Simulation summary

Calculations on rhombohedral Te2 V1 (R3m) with r2SCAN+rVV10 yield an average Bader volume per V atom of 11.6 Å^3 and an average Bader volume per Te atom of 33.3 Å^3.
With DFT-r2SCAN, we obtain for rhombohedral Cu1 In1 Sn2 (R3m) an average Bader volume per Cu atom of 16.4 Å^3, an average Bader volume per In atom of 27.9 Å^3 and an average Bader volume per Sn atom of 26.5 Å^3.
With r2SCAN+rVV10, we obtain for tetragonal Ag1 Bi2 Y1 (P4/nmm) an average Bader volume per Y atom of 17.4 Å^3, an average Bader volume per Ag atom of 21.5 Å^3 and an average Bader volume per Bi atom of 32.4 Å^3.
Calculations on rhombohedral Ir1 K4 Rh3 Se8 (R-3m) with DFT-r2SCAN yield an average Bader volume per K atom of 20.7 Å^3, an average Bader volume per Rh atom of 16.5 Å^3, an average Bader volume per Ir atom of 18.6 Å^3 and an average Bader volume per Se atom of 26.8 Å^3.
With r2SCAN+rVV10, we obtain for Rb5KCl6 (C2/m) an average Bader volume per Rb atom of 28.7 Å^3, an average Bader volume per K atom of 22.2 Å^3 and an average Bader volume per Cl atom of 39.9 Å^3.
Calculations on tetragonal Al3 La2 Pd1 Zn4 (P-4m2) with DFT-r2SCAN yield an average Bader volume per La atom of 23.1 Å^3, an average Bader volume per Pd atom of 22.2 Å^3, an average Bader volume per Zn atom of 21.3 Å^3 and an average Bader volume per Al atom of 14.9 Å^3.
With DFT-r2SCAN, we obtain for rhombohedral Ca3 Mg1 Ni14 (R3m) an average Bader volume per Ca atom of 12.1 Å^3, an average Bader volume per Mg atom of 6.2 Å^3 and an average Bader volume per Ni atom of 14.4 Å^3.
With DFT-r2SCAN, we obtain for tetragonal Al4 Ru5 Zr1 (P4/mmm) an average Bader volume per Zr atom of 12.0 Å^3, an average Bader volume per Ru atom of 21.4 Å^3 and an average Bader volume per Al atom of 5.5 Å^3.